Calculated properties

A Ti-for-Sc substitution in K₃ScCl₆ [R3̄] (1 in 4) was studied in GW (G0W0 from r2SCAN), where its calculated occupied-unoccupied gap equals 3.305 eV. A P-for-Cd substitution in ilmenite CdSnO₃ [R3̄] (1 in 8) was studied in HSE06, where its calculated occupied-unoccupied gap equals 0.000 eV. Within HSE06, a Zr-for-Sn substitution in Sn₂TiO₄ [P4₂/mbc] (1 in 8) is found to have a calculated occupied-unoccupied gap of 1.149 eV, a net magnetic moment of the simulation cell (spin only) of 2 μ_B and a maximum site-projected spin moment of 0.379 μ_B. Within HSE06, a Bi-for-Te substitution (site 2 of 2) in Ag₂ZnSnSTe₃ [Cm] (1 in 12) is found to have a calculated occupied-unoccupied gap of 0.000 eV. An Al-for-Si substitution (site 2 of 4) in ordered Sn₀.₄Ge₀.₂Si₀.₄ [P1] (1 in 12) was studied in PBEsol, where its calculated occupied-unoccupied gap equals 0.000 eV. A Sn-for-In substitution (site 1 of 7) in In₇N₂PAs₄ [Imm2] (7.14% Sn) was studied in HSE06, where its calculated occupied-unoccupied gap equals 0.000 eV. The neutral Si vacancy in ordered Sn₀.₂₅Ge₀.₂₅Si₀.₅O₂ [P4̄] (48-atom cell) was studied in r2SCAN+D3(BJ)-ATM, where its calculated occupied-unoccupied gap equals 1.413 eV. Within PBEsol, a neutral In vacancy (site 2 of 3) in In3Ga5P6As2 [R3m] (48-atom cell) is found to have a calculated occupied-unoccupied gap of 0.000 eV. Within BEEF-vdW, a Zn-for-In substitution (site 1 of 4) in In₄Ga₃As₃Sb₄ [P1] (1 in 8) is found to have a calculated occupied-unoccupied gap of 0.000 eV. A N-for-O substitution (site 4 of 6) in CdZn₂O₃ [Pm] (4.17% N) was studied in PBEsol, where its calculated occupied-unoccupied gap equals 0.000 eV. A Ti-for-Bi substitution in Bi₂MoO₆ [P4₂/mnm] (1 in 8) was studied in HSE06, where its calculated occupied-unoccupied gap equals 1.035 eV, its net magnetic moment of the simulation cell (spin only) equals 1 μ_B and its maximum site-projected spin moment equals 0.552 μ_B. Within HISS, a Rh-for-Mo substitution in scheelite-type BaMoO₄ (1 in 4) is found to have a calculated occupied-unoccupied gap of 2.336 eV, a net magnetic moment of the simulation cell (spin only) of 1 μ_B and a maximum site-projected spin moment of 0.439 μ_B. A Fe-for-Zr substitution in ZrSiO₄ [I4₁/amd] (1 in 6) was studied in HSE06, where its calculated occupied-unoccupied gap equals 0.000 eV and its maximum site-projected spin moment equals 4.278 μ_B. F substituting for O (site 5 of 5) in U3H2O10 [P-1] (1 in 20) was studied in LDA+U, where its calculated occupied-unoccupied gap equals 2.419 eV. Zr₃Au₂Al [I4₁/amd] was studied in HSE06, where its calculated occupied-unoccupied gap equals 0.000 eV. Within LDA, neutral Si on the Sn site in ordered Sn₀.₂Si₀.₈ [Cm] (30-atom cell) is found to have a calculated occupied-unoccupied gap of 0.153 eV. Within HSE06, I substituting for Se (next to 3 In) in In4SnSe8 [R3m] (1 in 16) is found to have a calculated occupied-unoccupied gap of 0.000 eV. Within HSE06, Re substituting for Nb in tetragonal YNbO4 [I41/a] (1 in 8) is found to have a calculated occupied-unoccupied gap of 2.506 eV, a net magnetic moment of the simulation cell (spin only) of 2 μ_B and a maximum site-projected spin moment of 0.993 μ_B. Within N12-SX, the neutral Sb vacancy (site 5 of 7) in ordered In₀.₂₅Al₀.₇₅As₀.₁₂₅Sb₀.₈₇₅ [P3m1] (48-atom cell) is found to have a calculated occupied-unoccupied gap of 0.000 eV. Within PBEsol, a Bi-for-Pb substitution (site 4 of 4) in MgPb₄S₂Se₃ [Cm] (1 in 12) is found to have a calculated occupied-unoccupied gap of 0.000 eV. Within PBEsol, Sb substituting for Se (2-fold site) in PbSe3 [Pnma] (1 in 24) is found to have a calculated occupied-unoccupied gap of 0.000 eV. Ba₆Ni₅O₁₅ [R32] was studied in PBEsol, where its calculated occupied-unoccupied gap equals 0.000 eV. BeHg₃Se₂Te₂ [Pmm2] was studied in r2SCAN, where its calculated occupied-unoccupied gap equals 0.000 eV. A Pb-for-As substitution (site 2 of 2) in ordered NbAs₀.₂₅P₀.₇₅ [Pm] (1 in 4) was studied in AM05, where its calculated occupied-unoccupied gap equals 0.000 eV. Within PBEsol, Co substituting for Ga in rock-salt GaN [Fm-3m] (12.5% Co) is found to have a calculated occupied-unoccupied gap of 0.000 eV. Within HSE06, the neutral Sn vacancy (site 2 of 2) in MgPbSn₄Se₆ [P2/m] (24-atom cell) is found to have a calculated occupied-unoccupied gap of 0.000 eV. A Cl-for-F substitution (site 2 of 3) in cryolite-type Na₃NiF₆ (1 in 24) was studied in r2SCAN, where its calculated occupied-unoccupied gap equals 0.619 eV. A Cl-for-Se substitution (3-fold site) in laitakarite (Bi₄Se₃) (1 in 12) was studied in HSE06+D3(BJ), where its calculated occupied-unoccupied gap equals 0.000 eV. Within PBEsol, a Si-for-Sb substitution in ordered Cs₂AuAs₀.₅Sb₀.₅ [Amm2] (1 in 4) is found to have a calculated occupied-unoccupied gap of 0.144 eV. Within r2SCAN, an In-for-Ga substitution in AgZn₂GaSe₄ [Pm] (1 in 4) is found to have a calculated occupied-unoccupied gap of 0.031 eV. Within optB86b-vdW, Sc₂Pd [Fd3̄m] is found to have a calculated occupied-unoccupied gap of 0.000 eV. A Ga-for-Hg substitution (site 3 of 4) in CdHg₂Te₃ [Pm] (1 in 8) was studied in r2SCAN+D4, where its calculated occupied-unoccupied gap equals 0.000 eV.